Computed values

Cu1 F8 Zn2 (C2/m), absolute temperature 300 K by r2SCAN (remark: metallic, and in good metals electrons carry most of the heat; the lattice part leaves out scattering by electrons, so may be too high) → lattice thermal conductivity along the a axis 2.5 W/(m·K), b-axis lattice thermal conductivity 3.7 W/(m·K), c-axis lattice thermal conductivity 1.7 W/(m·K)
Fe1 La4 O1 S6 (Cm), absolute temperature 600 K by r2SCAN → κ$_{lat}$ 0.52 W/(m·K), isotope-pure lattice thermal conductivity (LTC) 0.52 W/(m·K), lattice thermal conductivity at a grain size of 100 nm 0.50 W/(m·K), lattice thermal diffusivity α$_L$ 0.29 mm²/s, isochoric volumetric heat capacity 1.78 MJ/(m³ K), heat-capacity-weighted anharmonic linewidth-to-frequency ratio in percent 7.2
Ba1 N10 Si7 (Pc), absolute temperature 600 K by r2SCAN → κ$_{lat}$ 4.1 W/(m·K), isotope-pure lattice thermal conductivity (LTC) 4.1 W/(m·K), lattice thermal conductivity at a grain size of 100 nm 3.6 W/(m·K), lattice thermal diffusivity α$_L$ 1.4 mm²/s, isochoric volumetric heat capacity 2.90 MJ/(m³ K), heat-capacity-weighted anharmonic linewidth-to-frequency ratio in percent 1.3
Heusler Co$_2$MnGe, absolute temperature 600 K by r2SCAN (remark: metallic, and in good metals electrons carry most of the heat; by PBEsol, their part is 67 W/(m K) at 300 K; the lattice part leaves out scattering by electrons, so may be too high) → κ$_{lat}$ 14 W/(m·K), isotope-pure lattice thermal conductivity (LTC) 15 W/(m·K), lattice thermal conductivity at a grain size of 100 nm 12 W/(m·K), lattice thermal diffusivity α$_L$ 4.1 mm²/s, isochoric volumetric heat capacity 3.52 MJ/(m³ K), heat-capacity-weighted anharmonic linewidth-to-frequency ratio in percent 0.91
Nd4Si2O7Se3 (I41/amd), at 300 K by r2SCAN → lattice thermal conductivity along the a axis 1.5 W/(m·K), b-axis lattice thermal conductivity 1.5 W/(m·K), c-axis lattice thermal conductivity 1.1 W/(m·K)
Y3AgGeS7 (P63), at 300 K by r2SCAN → κ$_{lat}$ 1.4 W/(m·K), isotope-pure lattice thermal conductivity (LTC) 1.4 W/(m·K), lattice thermal conductivity at a grain size of 100 nm 1.2 W/(m·K), lattice thermal diffusivity α$_L$ 0.78 mm²/s, isochoric volumetric heat capacity 1.81 MJ/(m³ K), heat-capacity-weighted anharmonic linewidth-to-frequency ratio in percent 2.6
Al1 As2 Li1 O7 (C2), absolute temperature 300 K by r2SCAN → κ$_{lat}$ 5.1 W/(m·K), isotope-pure lattice thermal conductivity (LTC) 5.1 W/(m·K), lattice thermal conductivity at a grain size of 100 nm 3.9 W/(m·K), lattice thermal diffusivity α$_L$ 1.9 mm²/s, isochoric volumetric heat capacity 2.65 MJ/(m³ K), heat-capacity-weighted anharmonic linewidth-to-frequency ratio in percent 2.7
As2 O5 (P4$_1$2$_1$2), absolute temperature 300 K by r2SCAN → lattice thermal conductivity along the a axis 3.3 W/(m·K), b-axis lattice thermal conductivity 3.3 W/(m·K), c-axis lattice thermal conductivity 8.6 W/(m·K)
Ga1 O6 Y3 (Cmc2$_1$), absolute temperature 600 K by r2SCAN → κ$_{lat}$ 3.0 W/(m·K), isotope-pure lattice thermal conductivity (LTC) 3.0 W/(m·K), lattice thermal conductivity at a grain size of 100 nm 2.5 W/(m·K), lattice thermal diffusivity α$_L$ 1.0 mm²/s, isochoric volumetric heat capacity 2.93 MJ/(m³ K), heat-capacity-weighted anharmonic linewidth-to-frequency ratio in percent 3.9
Ir1 P1 Te1 (Pbca), absolute temperature 300 K by r2SCAN → lattice thermal conductivity along the a axis 28 W/(m·K), b-axis lattice thermal conductivity 30 W/(m·K), c-axis lattice thermal conductivity 17 W/(m·K)
Ge1 H2 K3 N1 O3 (P$\bar{1}$), absolute temperature 300 K by r2SCAN → κ$_{lat}$ 1.5 W/(m·K), isotope-pure lattice thermal conductivity (LTC) 1.5 W/(m·K), lattice thermal conductivity at a grain size of 100 nm 1.3 W/(m·K), lattice thermal diffusivity α$_L$ 0.75 mm²/s, isochoric volumetric heat capacity 1.99 MJ/(m³ K), heat-capacity-weighted anharmonic linewidth-to-frequency ratio in percent 5.2
alpha-HoSF, absolute temperature 600 K by r2SCAN → lattice thermal conductivity along the a axis 2.7 W/(m·K), b-axis lattice thermal conductivity 2.7 W/(m·K), c-axis lattice thermal conductivity 2.1 W/(m·K)
Mg2 Mn1 N2 (C2/m), absolute temperature 600 K by r2SCAN → κ$_{lat}$ 6.3 W/(m·K), isotope-pure lattice thermal conductivity (LTC) 6.3 W/(m·K), lattice thermal conductivity at a grain size of 100 nm 4.4 W/(m·K), lattice thermal diffusivity α$_L$ 1.9 mm²/s, isochoric volumetric heat capacity 3.25 MJ/(m³ K), heat-capacity-weighted anharmonic linewidth-to-frequency ratio in percent 3.2
half-Heusler TiIrAs (F-43m), at 600 K by r2SCAN → κ$_{lat}$ 12 W/(m·K), isotope-pure lattice thermal conductivity (LTC) 12 W/(m·K), lattice thermal conductivity at a grain size of 100 nm 7.4 W/(m·K), lattice thermal diffusivity α$_L$ 5.0 mm²/s, isochoric volumetric heat capacity 2.37 MJ/(m³ K), heat-capacity-weighted anharmonic linewidth-to-frequency ratio in percent 0.89
Cr1 F6 Ga1 In1 (C2), absolute temperature 300 K by r2SCAN+U → lattice thermal conductivity along the a axis 0.82 W/(m·K), b-axis lattice thermal conductivity 0.94 W/(m·K), c-axis lattice thermal conductivity 0.46 W/(m·K)
Al1 B3 Ba3 O9 (R$\bar{3}$), absolute temperature 300 K by r2SCAN → κ$_{lat}$ 3.2 W/(m·K), isotope-pure lattice thermal conductivity (LTC) 3.2 W/(m·K), lattice thermal conductivity at a grain size of 100 nm 2.2 W/(m·K), lattice thermal diffusivity α$_L$ 1.5 mm²/s, isochoric volumetric heat capacity 2.16 MJ/(m³ K), heat-capacity-weighted anharmonic linewidth-to-frequency ratio in percent 1.9
Al1 Fe1 Nb1 Ru1 (F$\bar{4}$3m), absolute temperature 300 K by r2SCAN → κ$_{lat}$ 38 W/(m·K), isotope-pure lattice thermal conductivity (LTC) 43 W/(m·K), lattice thermal conductivity at a grain size of 100 nm 21 W/(m·K), lattice thermal diffusivity α$_L$ 14 mm²/s, isochoric volumetric heat capacity 2.69 MJ/(m³ K), heat-capacity-weighted anharmonic linewidth-to-frequency ratio in percent 0.23
Ag1 Cr4 Mn1 S8 (F$\bar{4}$3m), absolute temperature 600 K by r2SCAN (remark: metallic, and in good metals electrons carry most of the heat; the lattice part leaves out scattering by electrons, so may be too high) → κ$_{lat}$ 3.8 W/(m·K), isotope-pure lattice thermal conductivity (LTC) 3.8 W/(m·K), lattice thermal conductivity at a grain size of 100 nm 2.3 W/(m·K), lattice thermal diffusivity α$_L$ 1.8 mm²/s, isochoric volumetric heat capacity 2.17 MJ/(m³ K), heat-capacity-weighted anharmonic linewidth-to-frequency ratio in percent 1.8
Ca1 S8 Si2 Y2 (Cc), absolute temperature 300 K by r2SCAN → lattice thermal conductivity along the a axis 0.54 W/(m·K), b-axis lattice thermal conductivity 0.54 W/(m·K), c-axis lattice thermal conductivity 0.70 W/(m·K)
RbCuMnTe2 (I-4m2), at 300 K by r2SCAN+rVV10 → κ$_{lat}$ 1.1 W/(m·K), isotope-pure lattice thermal conductivity (LTC) 1.2 W/(m·K), lattice thermal conductivity at a grain size of 100 nm 0.89 W/(m·K), lattice thermal diffusivity α$_L$ 0.80 mm²/s, isochoric volumetric heat capacity 1.44 MJ/(m³ K), heat-capacity-weighted anharmonic linewidth-to-frequency ratio in percent 4.4
NaAl(AsO4)F (C2/c), at 300 K by r2SCAN → lattice thermal conductivity along the a axis 6.1 W/(m·K), b-axis lattice thermal conductivity 6.1 W/(m·K), c-axis lattice thermal conductivity 5.2 W/(m·K)
gamma-NaAlO$_2$, absolute temperature 600 K by r2SCAN → lattice thermal conductivity along the a axis 2.4 W/(m·K), b-axis lattice thermal conductivity 2.4 W/(m·K), c-axis lattice thermal conductivity 3.5 W/(m·K)
Al1 Ca3 P3 (Cmce), absolute temperature 600 K by r2SCAN → lattice thermal conductivity along the a axis 1.6 W/(m·K), b-axis lattice thermal conductivity 1.5 W/(m·K), c-axis lattice thermal conductivity 1.8 W/(m·K)
Cu2 Ga1 In1 Se4 (I$\bar{4}$), absolute temperature 300 K by r2SCAN → κ$_{lat}$ 6.4 W/(m·K), isotope-pure lattice thermal conductivity (LTC) 6.4 W/(m·K), lattice thermal conductivity at a grain size of 100 nm 2.5 W/(m·K), lattice thermal diffusivity α$_L$ 3.8 mm²/s, isochoric volumetric heat capacity 1.70 MJ/(m³ K), heat-capacity-weighted anharmonic linewidth-to-frequency ratio in percent 2.4